Computed values

formula, space group, case, theory, result
Li3Sb(OH)6Cl2(11-20) slab, "R-3m, No. 166", -, DFT (r2SCAN), surface energy 0.3 J/m2
Ge7SiO16, "Cmmm, No. 65", -, G0W0 with spin-orbit coupling, calculated band gap 4.9 eV
YPd4AgHg, "Cmmm, No. 65", -, DFT (r2SCAN), shear modulus 45 GPa; Young's modulus 122 GPa
BaCe2Ir5, "R-3m, No. 166", NM calculation, DFT (r2SCAN), density 11.03 g/cm³; cohesive energy 6.30 eV/atom; states at Fermi level 1.393 per eV per atom